Calculated properties

Formula  System  Functional  Remark  Result
a-Si3N4 with 4.3 NH2/nm² and 4.3 NH/nm²  (cyclopentadienyl)tris(dimethylamido)hafnium adsorbed on a full inhibitor layer of acetic acid (bound by AcOH + NH2* → C2H3O2* + NH3; 4.3 per nm²), less one molecule per cell,, 10 Pa gas pressure, 1.16 nm² cell  transition-state theory on optB88-vdW//r2SCAN+rVV10  not checked against measurements; one patch of a glass that a learned potential made; the slab has a lower form; with estimated vibrations  log10 of the equilibrium fractional coverage by the intact molecule, ignoring reactions (250 °C) -5.0
CH3C(CH3)N + O → CH3C(CH2)N + OH reaction with all species adsorbed on Mo(321)  -  rev-vdW-DF2  not checked against measurements  reaction energy (each species adsorbed separately) 0.02 eV
the aqueous cleavage of the Si-N bond of Si(NHSiH3)3-NH2 (a cluster model of silicon nitride) by H2PO4⁻  3 further explicit waters, etchant at 1 mol/L, associative path  PBE0-D3(BJ)/SMD//B3LYP-D4  this method missed its lab check  Gibbs energy of the reactant complex relative to the separated reactants (25 °C) 6.4 kJ/mol; Gibbs energy of the first transition state relative to the separated reactants (Si-O forms, 25 °C) 37.8 kJ/mol; Gibbs energy of the intermediate relative to the separated reactants (adduct, 25 °C) -8.5 kJ/mol; Gibbs energy of the second transition state relative to the separated reactants (Si-N breaks, 25 °C) -3.1 kJ/mol; Gibbs energy of the product complex relative to the separated reactants (25 °C) -58.4 kJ/mol
P21/c HfO2 with 12.5% of the cations replaced by Y, charge-balanced by O vacancies at 3.12% site concentration  epitaxial constraint: polar phase (001), biaxial strain 0%, orientation of lowest energy for this phase, 1 SQS, Hf28Y4O62  r2SCAN+rVV10  -  mean Bader charge of Y 2.24 e; mean Bader charge of Hf 2.71 e; mean Bader charge of O -1.37 e